Compound  Space group  Functional  Bulk modulus [GPa]
rhombohedral Zr₂GaP  R-3m  DFT (PBEsol)  124